[DFT (r2SCAN)] La6IrO12 (R-3, No. 148), [0001] axis strained uniaxially by +1.6%: computed E_gap = 1.1 eV
[HSE06+D3(BJ)] WSeTe (C2/m, No. 12), -2% isotropic strain within the (100) plane: computed E_gap = 0.0 eV
[hybrid DFT (HSE06)] stannite-type Cu2HgSnSe4: computed E_gap = 0.3 eV; vs experiment: band gap 0.17 eV (tetragonal)
[r²SCANh] MgZrIrIn (F-43m, No. 216), +1.5% isotropic strain within the (001) plane: computed E_gap = 1.2 eV
[HSEsol] Ti6AgSn2 (P-62m, No. 189): computed E_gap = 0.0 eV
[HISS] InAs (P4/nmm): computed E_gap = 0.0 eV; vs experiment: InAs (phase not stated): band gap 0.36 eV (typical value)
[hybrid DFT (HSE06)] NaLi2AgI4 (I-42m, No. 121), [110] axis strained uniaxially by -3%: computed E_gap = 4.2 eV
[MS0] C (Fd-3m), +1.2% uniaxial strain along [111]: computed E_gap = 5.0 eV; vs experiment: unstrained C (diamond II, Fd-3m): band gap 5.47 eV
[DD-RSH-CAM] Sb4O4SeS (Pm, No. 6): computed E_gap = 3.2 eV
[DFT (r2SCAN)] CH2ClF (Freon 31) (P21, No. 4), 1 GPa: computed E_gap = 6.8 eV
[hybrid DFT (HSE06)] Sr2HgMoO6 (I4/m): computed E_gap = 2.9 eV
[hybrid DFT (HSE06)] B2NP (I-42d, No. 122), -2.4% isotropic strain within the (001) plane: computed E_gap = 3.1 eV